## Mo₃N₂ (R3̄m), (101̄7) facet
r2SCAN results
work function Φ: 4.2 eV

## Sc5SnTe5 (C2/m), (010) surface
r2SCAN+rVV10 results
work function Φ: 4.0 eV

## Al₂PrSi₂ (P3̄m1), (101̄3) facet
r2SCAN results
work function Φ: 4.2 eV

## In₆Ni₃La (Pmmn), (011) facet, spin polarization neglected
r2SCAN results
work function Φ: 3.6 eV

## W₇Hf (P4/mmm), (312) facet
r2SCAN results
work function Φ: 4.1 eV

## CoCe₂Si₂ (C2/m), (001) facet
r2SCAN results
work function Φ: 2.8 eV

## tetragonal CuZr₂, (110) facet
r2SCAN results
work function Φ: 3.8 eV

## Zr₂BiO₂ (I4/mmm), (103) facet
r2SCAN+rVV10 results
work function Φ: 3.6 eV

## W₃B₂ (Cmmm), (010) facet
r2SCAN results
work function Φ: 4.7 eV

## Ga₇PdPr₂ (P4̄m2), (112) facet
r2SCAN results
work function Φ: 4.0 eV

## CsAu2Sn2 (I4/mmm), (001) surface
r2SCAN results
work function Φ: 1.8 eV

## Mn6FeCo5 (Immm), (123) surface
r2SCAN results
work function Φ: 4.5 eV

## HfAg₃Te₄ (P4̄3m), (100) facet
r2SCAN results
work function Φ: 5.1 eV

## Mo4Ru (R-3m), (11-23) surface
r2SCAN results
work function Φ: 4.1 eV

## V₅B₆ (Cmmm), (081) facet
r2SCAN results
work function Φ: 4.7 eV

## Au₂Sr₃ (R3̄), (101̄0) facet
r2SCAN results
work function Φ: 2.7 eV

## Sb₃Te₂ (R3̄m), (011̄2) facet
r2SCAN+rVV10 results
work function Φ: 4.3 eV

## Al₄Zn₂Na (Cmmm), (131) facet
r2SCAN results
work function Φ: 3.8 eV

## PtRhMn₆ (P4/mmm), (113) facet
r2SCAN results
work function Φ: 4.4 eV

## Pd₃Mg₂Sc₃ (P6₃/mcm), (101̄0) facet
r2SCAN results
work function Φ: 4.0 eV

## Ni₄NaH₈ (C2/m), (112̄) facet, spin polarization neglected
r2SCAN results
work function Φ: 4.5 eV

## La2Mn2Co15 (R-3m), (01-12) surface
r2SCAN results
work function Φ: 3.5 eV

## Tc2PdPt8 (C2/m), (112) surface
r2SCAN results
work function Φ: 5.5 eV

## Ir₄Fe₃ (I4/mmm), (107) facet
r2SCAN results
work function Φ: 5.1 eV